First-principles data

[HSE] Na₂LaYS₄ (P2/m, No. 10): mean distance from the S site to its 6 nearest neighbours = 2.890 Å
[r²SCAN] Li₅AgS₄ (C2/m, No. 12): mean distance from the S site to its 6 nearest neighbours = 2.444 Å